First-principles data

CsCl-type CaHg | r²SCAN | plasma frequency 6.69 eV | rms Fermi velocity 9.21 ×10⁵ m/s | resistivity times mean free path 10.6 ×10⁻¹⁶ Ω m²
UGeTe4 (Cmc21) | r2SCAN+rVV10 | electron mass within layers 4.6 m_e | electron density of states mass 8.1 m_e | effective density of conduction states at 300 K 5.7e+20 per cm³ | distance to the next conduction band of its spin 0.00 eV | hole mass 4.3 m_e | hole mass within layers 2.9 m_e
PtSnTe (P213) | r²SCAN | mean Bader charge (Pt) -0.82 e | mean Bader charge (Sn) 0.87 e | mean Bader charge (Te) -0.05 e
YNi2Ga (Pmma) | r²SCAN | electrons per atom (filled shells, Ga 4p) 2.4 | band centre from the Fermi level (filled shells, Ga 4p) -2.84 eV
CsNaTlAs (Imm2) | HSE06 | theoretical least direct gap 0.58 eV | theoretical band gap with spin-orbit coupling 0.45 eV | theoretical least direct gap with spin-orbit coupling 0.57 eV
Y2PdTe (R-3m) | r2SCAN+rVV10 | reflectance (450 nm) 35 % | reflectance (550 nm) 26 % | reflectance (633 nm) 29 % | reflectance (650 nm) 31 %
Lu2Ni2In (Cmmm) | r²SCAN | elastic constant (C44) 48.6 GPa | elastic constant (C55) 60.0 GPa | elastic constant (C66) 64.4 GPa
RbNdSnBr6 (P312) | r2SCAN+rVV10 | field gradient Vzz (Br) -9.95 ×10²¹ V/m² | field gradient's asymmetry (Br) 0.80 | quadrupole coupling size (Br) 74.3 MHz | highest NQR line (Br) 41.0 MHz
Zr3Ti3Ge2Si (P-62m) | r²SCAN (remark: metallic, and in good metals electrons carry most of the heat) | electronic thermal conductivity by Wiedemann Franz at 300 K 16 W/(m K) | bulk over shear modulus 1.63 | longitudinal sound speed 6.45 km/s | transverse sound speed 3.75 km/s | mean sound speed 4.16 km/s | Debye temperature 473 K | minimum lattice thermal conductivity 1.1 W/(m K)
ordered Ba2SiTe2.5Se1.5 (P1) | r2SCAN+rVV10 | formation energy -1.46 eV per atom
Ba2Ag3Zn4In (P-4m2) | r²SCAN | field gradient Vzz (Ba) -1.11 ×10²¹ V/m² | field gradient's asymmetry (Ba) 0.40 | quadrupole coupling size (Ba) 6.31 MHz | highest NQR line (Ba) 3.24 MHz | field gradient Vzz (In) -6.11 ×10²¹ V/m² | field gradient's asymmetry (In) 0.00
Ca2Ag2In (P4/mbm) | r²SCAN | states at the Fermi level per eV per atom of its element (Ca 3d) 0.44 | states at the Fermi level per eV per atom of its element (Ag 4d) 0.035 | states at the Fermi level per eV per atom of its element (In 5s) 0.038 | states at the Fermi level per eV per atom of its element (In 5p) 0.92